Computed values

| formula | symmetry | system | theory | result |
|---|---|---|---|---|
| Nb3Ti4 | P21/m | neutral Nb vacancy defect (Vac_{Nb}) (site 1 of 3), periodic cell with 28 atoms | r2SCAN+D3(BJ)-ATM | DOS near E_F (about ±0.4 eV) 1.374 states/eV per atom |
| δ′-Ti2N | I41/amd | Rh substituting for Ti, 1 in 20 | DFT-HSE06 | DOS near E_F (about ±0.4 eV) 0.372 states/eV per atom |
| Hf5ScN5 | P-1 | N-site As (As_{N}) (site 1 of 3), 1 out of 15 | BEEF-vdW | DOS near E_F (about ±0.4 eV) 0.334 states/eV per atom |
| InLa2 | Pnma | - | DFT-r2SCAN | DOS near E_F (about ±0.4 eV) 1.071 states/eV per atom |
| Ta4RhCo | P4/mcc | - | DFT (LDA) | DOS near E_F (about ±0.4 eV) 0.872 states/eV per atom |
| full-Heusler PbPd2Sc | - | Pb-site Bi (Bi_{Pb}), 12.5% Bi-doped | r2SCAN-L | DOS near E_F (about ±0.4 eV) 0.490 states/eV per atom |
| Ni3Pd2Pt2Fe | P2/m | - | HISS | DOS near E_F (about ±0.4 eV) 0.255 states/eV per atom; spin polarization near the Fermi level 0.11 %; largest local magnetic moment (spin contribution) 3.557 μ_B |
| Hf10Ge7 | P-31m | neutral Hf vacancy defect (Vac_{Hf}) (site 3 of 3), periodic cell with 34 atoms | BEEF-vdW | DOS near E_F (about ±0.4 eV) 0.586 states/eV per atom |
| WTaCN | P-6m2 | neutral Ta vacancy defect (Vac_{Ta}), periodic cell with 32 atoms | DFT (LDA) | DOS near E_F (about ±0.4 eV) 0.242 states/eV per atom |
| WAl4 | Cm | Ta substituting for W (10-fold site), 1 in 6 | DFT-PBEsol | DOS near E_F (about ±0.4 eV) 0.336 states/eV per atom |
| Zr7Hf2 | P-62m | - | HISS | DOS near E_F (about ±0.4 eV) 0.729 states/eV per atom |
| Hf5ScN6 | C2/m | neutral N vacancy defect (Vac_{N}) (site 1 of 2), periodic cell with 36 atoms | DFT-PBEsol | DOS near E_F (about ±0.4 eV) 0.299 states/eV per atom |